Calculations on Al2ZrSi (100) in I4/mmm (7.7 Å film) with PET-OMat-S (machine-learned potential) yield a surface energy of 1.5 J/m2.
Calculations on iron distannide in Fmmm with SOGGA yield a density of states within about 0.4 eV of the Fermi level of 0.572 states/eV per atom and a largest spin moment on one atom of 1.882 μB. As measured, FeSn2 (tetragonal, I4/mcm) has an ordered moment of 1.6 μB (for Fe, neutron diffraction).
Calculations on a Mg substitutional on Li (Mg_Li) in IrLiF6 in R-3 (1 in 4) with r2SCAN meta-GGA yield a lattice constant a of 4.999 Å, a lattice constant c of 13.65 Å, a mean distance from the doped site to its 6 nearest neighbours of 1.983 Å and a change in volume per atom of 0.879 %.
With GGA-PBEsol, we obtain for a Ti substitutional on Ga (Ti_Ga) in GaInAsSb in P3m1 (1 in 9) a substitution energy of 0.8 eV.
With PET-OMAD-S (machine-learned potential), we obtain for a neutral Cu-on-Si antisite in Ag2CuSiS4 in I-4 (32-atom cell, from the pure elements) a formation energy of 2.4 eV.
With HSE06 hybrid DFT, we obtain for ZnCdS2 in I-42d a calculated band gap of 2.6 eV.
Calculations on ZnNiHf2N (101) in P4/nmm (13.0 Å film) with MACE-MPA-0 (machine-learned potential) yield a surface energy of 1.6 J/m2.
Calculations on substitutional Li (Li_Mo) in molybdenum in Im-3m (1 in 32) with DFT-LDA (remark: doubtful) yield a density of states within about 0.4 eV of the Fermi level of 0.617 states/eV per atom.
Calculations on the (110) surface of Mg3Pr in Fm-3m (5.2 Å film) with GGA-PBEsol (remark: doubtful: the run may have ended in a false, metastable or unconverged electronic or spin state) yield a surface energy of 0.9 J/m2.
With GGA-PBEsol, we obtain for Al4NiCoRu2 in Cmmm a volume of 12 Å³/atom.
With rVV10, we obtain for Fe substituting for Te in TeO2 in C2/c (1 in 8) a calculated widest gap near the Fermi level of 0.806 eV and a calculated gap between filled and empty levels of 0.806 eV. As measured, undoped TeO2 (amorphous) has an optical gap of 3.37 eV.
With HSE06 hybrid DFT, we obtain for Ga4Rh (101) in P-421c (7.9 Å film) a calculated band gap of 0.0 eV.
Calculations on AlZn2Y3Mg3 in P-62m with DFT-LDA (remark: doubtful: it includes the strain energy of another functional's geometry) yield a formation energy of -0.3 eV/atom.
With MN12-L, we obtain for a B substitutional on O (B_O) (next to 1 Al and 2 W) in AlWO4 in Cmmm (25% B) a density of states within about 0.4 eV of the Fermi level of 0.301 states/eV per atom.
Calculations on Ge5Si (010) in P21/m (8.0 Å film, hydrogen-capped) with HSE06 hybrid DFT yield a calculated smallest direct gap of 1.787 eV and a surface energy relative to the bulk and H2 molecules of 0.252 J/m².
With PET-OMat-S+D3(BJ) (machine-learned potential), we obtain for a neutral Hf vacancy (V_Hf) (next to 4 Se and 2 Te) in a sheet of HfSeTe (27-atom cell, from the pure elements) a formation energy of 5.0 eV.